First-principles data

- aqueous-phase oxidation of the germanium–silicon bond in Ge(SiH3)3-SiH3 (a model cluster for SiGe) using H2O2 as the oxidant along with NH3, nonconcerted oxidation, 3 additional explicit H₂O, 1 M preformed etchant complex: B3LYP-D4/C-PCM (remark: this method missed its lab check; ωB97M-V's barriers for Ge and SiGe are far above those from measured etch rates) ΔG at 25 °C from the lower to the upper of the two points defining the ωB97M-V barrier 68.1 kJ/mol
- aqueous oxidation of the Si-P bond of Si(OH)3-PH2 (a cluster model of phosphorus-doped silicon) by H2O2, microsolvated by 3 additional H2O, c(etchant) = 1 mol/L, oxidation in multiple steps: B3LYP-D4/C-PCM (remark: this method missed its lab check; a lower path may exist) ΔG at 25 °C from the lower to the upper of the two points defining the ωB97M-V barrier 93.7 kJ/mol
- Si-Ge bond breaking by H2O in the water-solvated Si(GeH3)(OH)2-GeH3 cluster model of SiGe, no further explicit solvent waters, etchant at 1 M, direct pathway, no adduct: B3LYP-D4/C-PCM (remark: this method missed its lab check; ωB97M-V's barriers for Ge and SiGe are far above those from measured etch rates) ΔG at 25 °C from the lower to the upper of the two points defining the ωB97M-V barrier 139.2 kJ/mol
- the aqueous cleavage of the Si-N bond of Si(NH2)(OH)2-N(SiH3)2 (a cluster model of silicon nitride) by H2PO4⁻, 3 further explicit waters, etchant at 1 mol/L, associative path: B3LYP-D4/C-PCM (remark: this method missed its lab check; probably overstates the barrier, as another protonated group would leave first; ωB97M-V's Si-N barriers are far below those from measured etch rates) ΔG at 25 °C from the lower to the upper of the two points defining the ωB97M-V barrier 27.4 kJ/mol